DFT results

Crystal	Space group	System	Functional	Remark	Result
stannite ZnCu2GeS4	-	H interstitial, in the growth regime where the defect forms most readily	r2SCAN with HSE06 band edges	-	defect formation energy at mid-gap 1.85 eV
CaTa2O21P6	C2/m	H interstitial	r2SCAN with HSE06 band edges	further charges may be stable	E_ZPL (hole capture, initial charge 0) 3.82 eV; relaxation energy E_rel (hole capture, initial charge 0) 0.87 eV; ⟨ħω⟩ (h⁺ capture, initial q = 0) 125 meV; lower bound on the Huang–Rhys factor S for hole capture in charge state 0 6.9; classical energy barrier for hole capture by multiphonon emission at charge 0 2.50 eV; emission peak energy for radiative hole capture in charge state 0 2.95 eV